DFT results

Q: What does HISS give for a Si vacancy with 4 N in place of 4 C beside it near the interface of nitrided SiO2 on the polar faces of 4H-SiC (3.2 Å into the 4H-SiC from interface 1, the Si face, (0001), of 4H-SiC against nitrided SiO2) (remark: one site in one model; the defect moves or rebonds away from this site; its rebonding leaves an atom further out short of a bond; not checked against measurements)?
A: The passivation reaction energy (negative if exothermic) exchanging atoms with N2 molecules and graphite (Fermi level at mid-gap of 4H-SiC) is -12.81 eV.